Relaxed structures from a DFT study of these cases:
- an O vacancy with added 2 H near the interface of monoclinic HfO2(001) on amorphous SiO2
- an O vacancy near the interface of monoclinic HfO2(001) on amorphous SiO2

They can include metastable forms and reference structures, such as a clean host or a free molecule. Learned potentials proposed many of the starting structures, and made any amorphous part.

A periodic cell (H2Hf50O177Si39, charge +2), relaxed in r2SCAN:
268
Lattice="11.4649 0 0 0.1224 11.5557 0 0 0 26.6217" pbc="T T T"
O 0.53 4.079 0.034
O 10.485 1.836 0.088
O 2.881 8.64 0.075
O 7.933 8.85 0.107
O 3.44 11.319 0.087
O 1.174 6.733 0.195
O 6.122 4.16 0.293
O 2.774 2.292 0.502
O 9.642 5.29 0.532
O 0.587 9.308 0.491
O 7.444 0.254 0.613
O 5.465 7.006 0.735
Hf 5.672 11.402 0.656
Hf 3.554 6.777 0.91
Hf 9.994 9.016 0.951
Hf 0.774 2.233 1.197
Hf 7.741 4.494 1.213
Hf 9.118 0.787 1.377
Hf 4.703 3.187 1.366
Hf 2.398 10.092 1.529
Hf 0.127 5.582 1.558
Hf 6.819 7.995 1.657
O 1.185 0.311 1.774
O 8.29 2.689 1.798
O 3.596 4.903 1.751
O 5.838 9.728 1.883
O 10.629 7.355 1.998
O 5.46 1.45 2.365
O 10.122 10.692 2.392
O 0.902 3.771 2.531
O 7.741 6.163 2.451
O 3.279 8.349 2.558
O 10.806 1.746 2.731
O 8.607 8.668 2.716
O 6.284 4.025 2.813
O 1.653 6.268 2.829
O 3.837 10.96 2.788
O 3.516 2.841 3.222
O 10.319 5.112 3.227
O 8.13 0.554 3.274
O 1.229 9.725 3.258
O 5.877 7.573 3.486
Hf 0.325 11.548 3.629
Hf 7.126 2.286 3.656
Hf 2.607 4.613 3.675
Hf 9.487 6.962 3.683
Hf 4.825 9.341 3.73
Hf 3.963 1.049 4.012
Hf 10.847 3.349 4.127
Hf 6.308 5.684 4.143
Hf 1.764 7.929 4.103
Hf 8.659 10.3 4.069
O 1.928 0.762 4.426
O 8.841 3.033 4.498
O 4.311 5.377 4.48
O 6.646 10.023 4.455
O 11.219 7.548 4.565
O 5.852 1.301 5.036
O 10.534 10.538 5.041
O 1.293 3.622 5.101
O 8.204 5.917 5.108
O 3.636 8.23 5.157
O 11.137 1.459 5.334
O 6.578 3.766 5.382
O 2.05 6.065 5.422
O 8.934 8.374 5.372
O 4.364 10.705 5.363
O 3.583 2.049 5.904
O 1.356 8.984 5.914
O 8.269 11.296 5.921
O 10.482 4.38 5.956
O 5.947 6.582 6.051
Hf 1.584 1.726 6.265
Hf 8.465 4.049 6.313
Hf 10.845 8.607 6.313
Hf 6.276 10.954 6.275
Hf 3.923 6.341 6.352
Hf 9.896 0.409 6.678
Hf 5.308 2.732 6.698
Hf 3.101 9.635 6.726
Hf 0.755 5.051 6.759
Hf 7.689 7.337 6.758
O 8.966 2.232 7.129
O 6.694 9.111 7.106
O 2.167 11.45 7.089
O 4.352 4.515 7.16
O 11.309 6.848 7.241
O 10.876 10.27 7.639
O 6.196 1.039 7.664
O 1.641 3.351 7.726
O 8.555 5.652 7.765
O 3.994 7.941 7.77
O 0.094 1.276 7.95
O 7.003 3.618 7.988
O 2.428 5.913 8.046
O 9.34 8.18 8.029
O 4.771 10.502 7.97
O 8.812 0.071 8.508
O 1.981 9.265 8.508
O 4.246 2.391 8.563
O 11.138 4.696 8.629
O 6.633 7.021 8.694
Hf 7.907 1.865 8.872
Hf 5.658 8.792 8.923
Hf 1.078 11.09 8.861
Hf 3.299 4.18 8.954
Hf 10.211 6.497 9.048
Hf 4.7 0.573 9.284
Hf 9.397 9.824 9.301
Hf 0.137 2.876 9.353
Hf 7.092 5.189 9.399
Hf 2.448 7.513 9.4
O 7.394 9.527 9.708
O 2.714 0.124 9.785
O 9.623 2.422 9.878
O 5.08 4.871 9.868
O 0.502 7.107 9.931
O 11.244 10.104 10.192
O 6.582 0.819 10.252
O 2.025 3.078 10.329
O 8.94 5.353 10.385
O 4.347 7.756 10.416
O 0.457 0.976 10.531
O 7.309 3.283 10.528
O 2.799 5.551 10.629
O 5.144 10.216 10.601
O 9.639 7.906 10.758
O 4.311 1.549 11.119
O 2.049 8.929 11.131
O 8.986 10.94 11.107
O 11.249 3.85 11.262
Hf 2.301 1.231 11.487
O 6.688 6.13 11.546
Hf 7.106 10.466 11.517
Hf 9.203 3.641 11.572
Hf 4.701 5.862 11.617
Hf 11.522 8.22 11.722
Hf 6.146 2.185 11.786
Hf 3.776 9.352 11.831
Hf 10.762 11.507 11.817
Hf 1.53 4.576 12.045
H 3.212 11.161 12.332
Hf 8.371 7.05 12.403
O 7.409 8.791 12.438
O 5.009 3.818 12.497
O 1.476 6.884 12.555
O 11.013 9.824 12.716
O 9.67 1.558 12.83
O 7.177 0.616 12.892
O 2.53 2.877 12.859
O 0.902 0.539 13.045
O 7.646 3.01 13.026
O 4 7.737 13.03
O 9.326 4.954 13.082
O 10.467 7.077 13.184
O 3.296 5.387 13.273
O 5.439 10.401 13.31
O 4.735 1.549 13.624
Si 3.981 3.099 13.561
Si 2.707 6.871 13.603
Si 8.267 1.64 13.651
O 0.457 4.801 13.659
H 5.912 9.67 13.759
Si 10.557 5.589 13.957
O 1.692 9.804 14.231
Si 5.001 0.127 14.408
O 8.074 6.965 14.371
Si 0.895 11.259 14.434
O 10.828 11.054 14.966
O 3.904 3.495 15.072
O 2.299 7.384 15.082
O 3.896 11.052 15.162
O 8.224 1.644 15.272
O 6.149 0.269 15.481
Si 1.611 8.786 15.531
O 8.952 9.184 15.488
O 10.374 5.399 15.55
O 1.509 0.413 15.708
Si 8.248 7.725 15.775
O 11.508 8.671 15.863
Si 10.353 9.828 15.949
Si 6.941 1.433 16.292
O 6.053 2.791 16.409
O 6.781 7.926 16.397
Si 2.849 11.133 16.394
Si 4.644 3.618 16.5
O 4.796 5.202 16.733
O 2.393 9.598 16.709
O 9.081 6.995 16.978
Si 10.274 5.905 17.091
O 10.256 10.394 17.437
O 3.601 2.982 17.536
O 0.202 6.6 17.537
O 3.38 0.336 17.632
O 4.595 7.751 17.639
O 7.235 0.838 17.753
Si 6.104 8.362 17.792
Si 4.235 6.183 17.911
O 6.344 9.952 17.861
O 2.658 6.005 18.098
O 10.014 4.758 18.241
Si 3.105 1.739 18.427
O 1.53 1.802 18.722
Si 7.062 11.108 18.745
Si 1.243 6.393 18.759
Si 10.108 10.618 19.028
O 5.033 5.68 19.219
O 6.682 7.729 19.178
O 10.786 0.406 19.405
O 8.513 10.701 19.352
O 1.396 7.747 19.605
O 4.024 1.76 19.73
Si 10.727 4.427 19.702
O 0.683 5.21 19.703
O 10.804 9.398 19.834
Si 0.399 1.517 19.858
O 5.97 11.387 19.895
O 11.008 2.87 19.988
Si 6.178 6.456 20.05
O 7.426 5.489 20.328
O 1.848 10.167 20.443
Si 0.769 8.947 20.464
Si 4.852 0.797 20.725
O 9.833 4.915 20.96
O 1.195 1.036 21.207
O 5.889 1.708 21.544
O 5.475 6.833 21.47
O 3.693 0.017 21.581
Si 8.357 5.041 21.574
Si 2.208 11.269 21.594
O 5.248 4.196 21.958
O 0.556 8.507 22.014
O 7.78 3.616 22.155
Si 6.281 3.018 22.381
Si 5.039 5.697 22.543
O 8.305 6.203 22.726
O 1.708 10.627 23.021
O 3.54 5.812 23.072
Si 0.746 9.337 23.389
O 6.075 2.51 23.917
O 5.988 5.818 23.85
O 10.771 9.795 23.947
Si 7.375 6.594 24.011
O 10.124 0.691 24.313
O 1.687 4.702 24.337
O 7.095 8.156 24.267
O 11.239 2.975 24.395
Si 3.207 5.171 24.529
O 8.271 10.407 24.489
O 3.537 1.418 24.575
O 1.337 8.397 24.57
O 10.678 5.484 24.748
Si 9.801 10.757 24.786
Si 4.806 2.433 24.89
O 4.11 3.879 24.931
Si 0.319 4.355 25.042
Si 11.086 1.604 25.184
O 8.111 6.013 25.347
Si 7.265 9.412 25.285
O 1.121 1.065 25.666
O 3.449 6.223 25.679
O 5.93 10.195 25.708
Si 9.667 6.2 25.775
Si 2.757 1.087 25.959
O 10.127 7.711 26.002
Si 1.381 8.213 26.167
O 5.208 1.823 26.366
O 9.966 10.765 26.411

A periodic cell (H2Hf50O177Si39, charge +1, net moment 1 μB), relaxed in r2SCAN:
268
Lattice="11.4649 0 0 0.1224 11.5557 0 0 0 26.6217" pbc="T T T"
O 0.525 4.076 0.037
O 10.479 1.833 0.09
O 2.873 8.637 0.07
O 7.93 8.843 0.106
O 3.434 11.314 0.077
O 1.166 6.728 0.191
O 6.128 4.156 0.291
O 2.768 2.289 0.501
O 9.642 5.289 0.532
O 0.581 9.306 0.49
O 7.439 0.251 0.615
O 5.457 7.006 0.738
Hf 5.665 11.4 0.669
Hf 3.545 6.776 0.922
Hf 9.989 9.015 0.958
Hf 0.769 2.231 1.204
Hf 7.742 4.491 1.219
Hf 9.112 0.786 1.384
Hf 4.707 3.187 1.37
Hf 2.394 10.092 1.527
Hf 0.127 5.58 1.566
O 3.598 4.899 1.745
Hf 6.818 7.987 1.662
O 1.18 0.31 1.767
O 8.293 2.688 1.797
O 5.842 9.722 1.878
O 10.628 7.354 1.995
O 5.463 1.449 2.361
O 10.12 10.69 2.389
O 0.904 3.77 2.532
O 7.742 6.162 2.452
O 3.28 8.352 2.551
O 10.805 1.746 2.732
O 8.607 8.667 2.714
O 6.285 4.024 2.813
O 1.663 6.271 2.819
O 3.845 10.966 2.764
O 3.526 2.848 3.224
O 10.324 5.115 3.229
O 8.132 0.558 3.276
O 1.234 9.73 3.256
O 5.879 7.575 3.486
Hf 0.326 11.553 3.636
Hf 7.132 2.292 3.668
Hf 2.611 4.616 3.682
Hf 9.49 6.966 3.692
Hf 4.826 9.346 3.726
Hf 3.964 1.049 4.013
Hf 10.852 3.351 4.138
Hf 1.765 7.932 4.109
Hf 8.661 10.301 4.077
Hf 6.31 5.685 4.154
O 1.929 0.774 4.413
O 6.646 10.03 4.443
O 8.846 3.038 4.497
O 4.314 5.384 4.473
O 11.222 7.551 4.561
O 5.856 1.306 5.031
O 10.538 10.546 5.038
O 1.302 3.63 5.097
O 8.212 5.921 5.108
O 3.639 8.238 5.148
O 11.141 1.465 5.333
O 4.36 10.716 5.334
O 6.586 3.77 5.382
O 2.055 6.073 5.415
O 8.943 8.38 5.366
O 3.588 2.043 5.905
O 1.356 8.985 5.907
O 8.272 11.299 5.919
O 10.491 4.378 5.96
O 5.952 6.584 6.049
Hf 1.585 1.734 6.273
Hf 8.471 4.051 6.329
Hf 10.847 8.616 6.323
Hf 6.272 10.963 6.27
Hf 3.924 6.351 6.36
Hf 9.895 0.415 6.691
Hf 5.311 2.738 6.708
Hf 3.102 9.647 6.722
Hf 0.765 5.061 6.77
Hf 7.701 7.335 6.766
O 8.965 2.235 7.128
O 4.353 4.52 7.144
O 6.712 9.118 7.082
O 2.153 11.452 7.066
O 11.316 6.856 7.235
O 10.877 10.276 7.638
O 6.204 1.042 7.658
O 1.645 3.355 7.718
O 8.575 5.649 7.764
O 3.998 7.955 7.756
O 0.096 1.286 7.947
O 4.773 10.52 7.913
O 7.008 3.624 7.989
O 2.442 5.921 8.043
O 9.348 8.19 8.027
O 8.821 0.082 8.516
O 1.99 9.28 8.498
O 4.263 2.408 8.567
O 11.152 4.71 8.629
O 6.663 7.027 8.677
Hf 7.901 1.873 8.889
Hf 5.68 8.803 8.9
Hf 1.073 11.094 8.862
Hf 3.319 4.199 8.959
Hf 10.224 6.515 9.059
Hf 4.703 0.566 9.28
Hf 9.379 9.83 9.332
Hf 0.134 2.889 9.351
Hf 7.098 5.198 9.419
Hf 2.481 7.542 9.424
O 7.402 9.53 9.71
O 2.697 0.17 9.75
O 5.09 4.885 9.847
O 9.625 2.44 9.866
O 0.528 7.113 9.924
O 11.253 10.112 10.201
O 6.577 0.841 10.251
O 2.03 3.092 10.313
O 8.962 5.366 10.391
O 4.417 7.726 10.382
O 0.436 0.987 10.533
O 7.316 3.29 10.535
O 5.162 10.231 10.463
O 2.817 5.559 10.636
O 9.677 7.91 10.739
O 4.293 1.521 11.126
O 2.117 8.901 11.118
O 8.966 10.952 11.126
O 11.258 3.849 11.261
Hf 2.273 1.28 11.464
O 6.711 6.105 11.527
Hf 9.205 3.64 11.579
Hf 4.713 5.87 11.637
Hf 7.051 10.462 11.574
Hf 0.102 8.242 11.713
Hf 6.131 2.178 11.802
Hf 3.914 9.337 11.809
Hf 10.739 11.51 11.825
Hf 1.536 4.596 12.051
Hf 8.395 7.043 12.383
O 7.453 8.758 12.369
O 5.002 3.849 12.479
H 2.955 10.93 12.522
O 1.486 6.882 12.553
O 10.989 9.825 12.713
O 9.68 1.6 12.839
O 2.534 2.882 12.845
O 7.211 0.642 12.881
O 7.64 3.034 13.029
O 4.057 7.628 12.972
O 5.344 10.588 13.001
O 0.873 0.562 13.082
O 9.341 4.949 13.083
O 10.489 7.079 13.175
H 2.908 10.278 13.151
O 3.263 5.357 13.299
O 4.801 1.633 13.617
Si 3.984 3.125 13.557
Si 2.725 6.873 13.595
Si 8.268 1.667 13.653
O 0.463 4.799 13.666
Si 10.567 5.594 13.951
Si 5.028 0.077 14.232
O 1.531 9.847 14.313
O 8.1 6.958 14.362
Si 0.814 11.323 14.493
O 10.748 11.091 15.008
O 3.849 11.156 15.021
O 3.844 3.503 15.075
O 2.293 7.439 15.053
O 8.184 1.647 15.272
O 6.131 0.194 15.386
O 10.381 5.39 15.546
O 8.945 9.171 15.53
Si 1.593 8.815 15.573
O 1.469 0.44 15.76
Si 8.244 7.705 15.771
O 11.507 8.712 16
Si 10.324 9.848 15.998
Si 6.872 1.356 16.235
Si 2.888 11.169 16.316
O 5.969 2.706 16.4
O 6.779 7.861 16.408
Si 4.595 3.58 16.495
O 2.476 9.627 16.677
O 4.796 5.158 16.754
O 9.08 6.973 16.98
Si 10.274 5.889 17.084
O 3.531 2.999 17.549
O 0.206 6.572 17.533
O 10.2 10.449 17.473
O 3.443 0.357 17.559
O 4.586 7.705 17.649
O 7.185 0.775 17.704
Si 6.094 8.315 17.785
Si 4.229 6.141 17.922
O 6.32 9.903 17.864
O 2.651 5.98 18.119
O 10.017 4.745 18.243
Si 3.088 1.71 18.4
O 1.511 1.693 18.709
Si 7.023 11.077 18.727
Si 1.237 6.389 18.762
Si 10.059 10.624 19.065
O 5.017 5.646 19.241
O 6.674 7.694 19.18
O 8.463 10.694 19.382
O 10.73 0.403 19.487
O 1.38 7.759 19.589
O 3.99 1.741 19.718
Si 10.727 4.422 19.704
O 0.668 5.229 19.731
O 10.771 9.389 19.843
Si 0.39 1.492 19.87
O 5.931 11.37 19.877
O 11.042 2.872 19.979
Si 6.168 6.429 20.055
O 7.414 5.46 20.335
O 1.818 10.173 20.443
Si 0.745 8.947 20.459
Si 4.828 0.786 20.709
O 9.822 4.884 20.965
O 1.189 1.039 21.228
O 5.868 1.701 21.524
O 5.475 6.818 21.478
O 3.68 0.006 21.582
Si 8.347 5.018 21.579
Si 2.194 11.264 21.599
O 5.236 4.185 21.969
O 0.545 8.499 22.009
O 7.768 3.594 22.161
Si 6.265 2.999 22.377
Si 5.034 5.688 22.552
O 8.297 6.185 22.727
O 1.702 10.614 23.024
O 3.536 5.81 23.08
Si 0.735 9.328 23.387
O 6.062 2.483 23.91
O 5.985 5.811 23.858
O 10.761 9.792 23.94
Si 7.372 6.588 24.013
O 10.117 0.687 24.313
O 1.686 4.689 24.342
O 7.092 8.151 24.267
O 11.228 2.974 24.399
Si 3.203 5.167 24.538
O 8.264 10.402 24.488
O 3.525 1.419 24.574
O 1.324 8.388 24.568
O 10.679 5.484 24.749
Si 9.795 10.752 24.786
Si 4.798 2.425 24.892
O 4.114 3.877 24.928
Si 0.315 4.351 25.047
Si 11.079 1.601 25.188
O 8.112 6.01 25.346
Si 7.258 9.408 25.289
O 1.114 1.06 25.66
O 3.442 6.218 25.686
O 5.925 10.193 25.711
Si 9.668 6.201 25.778
Si 2.748 1.085 25.961
O 10.123 7.712 25.998
Si 1.373 8.209 26.168
O 5.202 1.82 26.365
O 9.962 10.76 26.408

A periodic cell (H2Hf50O177Si39, charge +2), relaxed in r2SCAN:
268
Lattice="11.4649 0 0 0.1224 11.5557 0 0 0 26.6217" pbc="T T T"
O 0.534 4.082 0.044
O 10.479 1.843 0.096
O 2.879 8.642 0.083
O 7.933 8.848 0.112
O 3.435 11.319 0.089
O 1.174 6.734 0.206
O 6.119 4.159 0.3
O 2.772 2.293 0.511
O 9.647 5.293 0.546
O 0.585 9.311 0.499
O 7.441 0.257 0.618
O 5.464 7.005 0.746
Hf 5.67 11.401 0.652
Hf 3.551 6.778 0.92
Hf 9.992 9.02 0.959
Hf 0.77 2.238 1.206
Hf 7.737 4.5 1.219
Hf 9.114 0.794 1.384
Hf 4.699 3.188 1.371
Hf 2.393 10.097 1.534
Hf 0.126 5.585 1.57
Hf 6.816 7.998 1.664
O 1.178 0.316 1.778
O 8.286 2.696 1.804
O 3.593 4.905 1.76
O 5.832 9.73 1.884
O 10.628 7.361 2.008
O 5.458 1.456 2.371
O 10.117 10.698 2.398
O 0.901 3.774 2.545
O 7.74 6.169 2.46
O 3.274 8.355 2.566
O 10.801 1.755 2.737
O 8.604 8.675 2.721
O 6.282 4.034 2.821
O 1.653 6.274 2.836
O 3.833 10.969 2.787
O 3.517 2.849 3.234
O 10.319 5.119 3.24
O 8.127 0.563 3.281
O 1.226 9.733 3.266
O 5.874 7.579 3.493
Hf 0.197 0 3.635
Hf 7.123 2.296 3.663
Hf 2.606 4.62 3.685
Hf 9.483 6.968 3.69
Hf 4.818 9.347 3.729
Hf 3.959 1.054 4.017
Hf 10.845 3.356 4.14
Hf 1.757 7.935 4.11
Hf 8.655 10.307 4.074
Hf 6.304 5.692 4.154
O 1.922 0.781 4.427
O 8.838 3.044 4.506
O 4.307 5.387 4.49
O 6.639 10.033 4.453
O 11.213 7.554 4.574
O 5.848 1.309 5.044
O 10.528 10.546 5.046
O 1.295 3.63 5.122
O 8.201 5.924 5.12
O 3.631 8.238 5.164
O 11.13 1.467 5.337
O 6.575 3.773 5.391
O 2.044 6.075 5.426
O 8.93 8.381 5.377
O 4.352 10.714 5.353
O 3.581 2.05 5.921
O 1.347 8.989 5.918
O 8.261 11.304 5.926
O 10.484 4.385 5.972
O 5.942 6.59 6.062
Hf 1.577 1.74 6.268
Hf 8.464 4.059 6.325
Hf 10.836 8.619 6.319
Hf 6.266 10.963 6.27
Hf 3.915 6.357 6.359
Hf 9.883 0.422 6.681
Hf 5.308 2.74 6.706
Hf 3.091 9.65 6.725
Hf 0.757 5.066 6.777
Hf 7.689 7.342 6.768
O 8.951 2.238 7.134
O 6.697 9.121 7.102
O 2.139 11.454 7.072
O 4.349 4.524 7.162
O 11.306 6.861 7.251
O 10.864 10.284 7.642
O 6.195 1.048 7.672
O 1.647 3.357 7.766
O 8.564 5.657 7.782
O 3.986 7.962 7.78
O 0.081 1.303 7.944
O 4.764 10.525 7.936
O 7 3.63 7.997
O 2.433 5.932 8.042
O 9.335 8.194 8.037
O 8.812 0.084 8.525
O 1.968 9.285 8.509
O 4.252 2.406 8.587
O 11.14 4.71 8.639
O 6.642 7.029 8.7
Hf 1.035 11.092 8.834
Hf 7.899 1.872 8.883
Hf 5.659 8.804 8.914
Hf 3.316 4.204 8.951
Hf 10.213 6.519 9.059
Hf 4.704 0.568 9.275
Hf 9.357 9.829 9.333
Hf 0.136 2.895 9.363
Hf 7.094 5.199 9.414
Hf 2.473 7.552 9.423
O 2.686 0.153 9.737
O 7.374 9.541 9.724
O 9.625 2.447 9.876
O 5.085 4.892 9.864
O 0.524 7.096 9.948
O 11.232 10.115 10.204
O 6.559 0.822 10.258
O 2.043 3.125 10.43
O 8.938 5.382 10.42
O 4.391 7.753 10.427
O 0.427 0.991 10.512
O 7.304 3.279 10.537
O 5.11 10.207 10.511
O 2.812 5.606 10.593
O 9.673 7.921 10.742
O 4.273 1.532 11.146
O 8.95 10.947 11.138
O 11.234 3.912 11.243
O 2.094 8.919 11.151
Hf 2.283 1.174 11.423
Hf 9.184 3.644 11.582
Hf 4.708 5.91 11.609
O 6.695 6.098 11.562
Hf 7.042 10.437 11.592
Hf 11.549 8.259 11.711
Hf 6.135 2.159 11.789
Hf 10.718 11.522 11.809
Hf 3.858 9.395 11.881
Hf 1.489 4.704 11.955
H 3.073 11.121 12.276
Hf 8.403 7.023 12.393
O 7.479 8.744 12.379
O 4.945 3.799 12.463
O 1.475 6.873 12.537
O 11.008 9.854 12.723
O 9.666 1.617 12.825
O 7.203 0.638 12.887
O 0.881 0.58 13.037
O 7.606 3.033 13.034
O 4.012 7.69 13.006
O 5.365 10.54 13.033
O 2.469 2.827 13.064
O 9.366 4.898 13.124
O 10.508 7.034 13.148
O 3.264 5.36 13.237
Si 4.077 3.089 13.629
Si 2.716 6.857 13.587
O 4.792 1.586 13.667
Si 8.26 1.673 13.655
O 0.504 4.752 13.658
H 1.857 2.692 13.815
Si 10.601 5.562 13.961
O 1.686 9.784 14.192
Si 5.07 0.02 14.271
O 8.128 6.954 14.366
Si 0.901 11.241 14.398
O 10.855 11.056 14.987
O 3.883 3.547 15.107
O 2.297 7.369 15.06
O 3.942 10.998 15.06
O 8.214 1.653 15.273
O 6.183 0.188 15.4
Si 1.624 8.78 15.507
O 8.969 9.182 15.515
O 1.581 0.425 15.62
O 10.454 5.397 15.558
Si 8.268 7.716 15.771
O 11.526 8.664 15.859
Si 10.374 9.823 15.963
Si 6.914 1.353 16.255
Si 2.922 11.121 16.299
O 6 2.699 16.403
O 6.805 7.873 16.408
Si 4.64 3.582 16.546
O 2.424 9.607 16.657
O 4.846 5.152 16.804
O 9.11 6.978 16.968
Si 10.309 5.904 17.097
O 3.447 0.33 17.538
O 3.552 2.97 17.549
O 10.304 10.396 17.45
O 0.221 6.614 17.565
O 4.604 7.711 17.642
O 7.222 0.776 17.721
Si 6.113 8.322 17.787
Si 4.246 6.153 17.948
O 6.327 9.912 17.859
O 2.666 5.973 18.103
O 10.048 4.748 18.238
Si 3.107 1.676 18.399
O 1.531 1.671 18.696
Si 7.061 11.062 18.733
Si 1.264 6.388 18.779
Si 10.115 10.587 19.041
O 6.69 7.703 19.182
O 5.014 5.677 19.281
O 8.513 10.648 19.333
O 10.76 0.38 19.47
O 1.441 7.738 19.627
O 4.027 1.696 19.699
Si 10.749 4.412 19.703
O 0.693 5.213 19.728
O 10.819 9.361 19.833
Si 0.409 1.476 19.863
O 5.993 11.353 19.904
O 11.06 2.856 19.96
Si 6.189 6.448 20.076
O 7.433 5.472 20.339
Si 0.786 8.933 20.474
O 1.853 10.164 20.452
Si 4.864 0.765 20.717
O 9.839 4.87 20.961
O 1.215 1.031 21.219
O 5.884 1.708 21.522
O 5.511 6.836 21.505
Si 8.365 5.015 21.581
Si 2.222 11.26 21.606
O 3.832 11.554 21.59
O 5.252 4.194 21.968
O 0.565 8.501 22.024
O 7.781 3.593 22.161
Si 6.277 3.004 22.378
Si 5.052 5.694 22.561
O 8.317 6.175 22.738
O 1.721 10.62 23.033
O 3.551 5.816 23.084
Si 0.752 9.335 23.397
O 6.064 2.486 23.91
O 5.998 5.801 23.872
Si 7.386 6.579 24.019
O 10.779 9.801 23.953
O 10.119 0.695 24.32
O 1.692 4.699 24.344
O 7.108 8.145 24.27
O 11.236 2.98 24.404
Si 3.211 5.17 24.537
O 8.275 10.4 24.491
O 3.526 1.419 24.58
O 1.337 8.392 24.579
O 10.686 5.49 24.76
Si 9.804 10.758 24.791
Si 4.801 2.426 24.891
O 4.115 3.877 24.935
Si 0.324 4.357 25.052
Si 11.081 1.609 25.193
Si 7.269 9.404 25.286
O 8.118 6.006 25.361
O 1.114 1.069 25.676
O 3.449 6.218 25.691
O 5.934 10.19 25.708
Si 9.673 6.202 25.788
Si 2.75 1.089 25.967
O 10.128 7.714 26.01
Si 1.379 8.213 26.177
O 5.204 1.82 26.367
O 9.965 10.768 26.416
